- In2Ga2P3Bi (space group R3m): PET-OMAD-S (machine-learned potential) (remark: without LO-TO splitting) top optical phonon 348 cm⁻¹
- titanium nickel silicide TiNi6Si4 (space group P-6m2): GGA-PBEsol (remark: without LO-TO splitting) top optical phonon 459 cm⁻¹
- CuAgZnTiS4 (space group I-4): r²SCAN (remark: without LO-TO splitting) top optical phonon 405 cm⁻¹
- Lu4Ti2MgZnN2 (space group I4/mmm): r²SCAN (remark: without LO-TO splitting) top optical phonon 506 cm⁻¹
- In-Cu-Bi compound InCu2Bi (space group Pm), external pressure of 8 GPa: PET-OMat-S (machine-learned potential) (remark: without LO-TO splitting) top optical phonon 217 cm⁻¹
- La-Ni-Ga compound LaNi2Ga (space group R-3m): GGA-PBEsol (remark: without LO-TO splitting) top optical phonon 250 cm⁻¹
- potassium actinium lanthanum oxide K2AcLaO4 (space group P2/m): GGA-PBEsol (remark: without LO-TO splitting) top optical phonon 449 cm⁻¹
- ordered HfSiSe0.5S0.5 (space group P4mm), constrained to the Hf2Ge2SeS lattice: GGA-PBEsol (remark: without LO-TO splitting) top optical phonon 326 cm⁻¹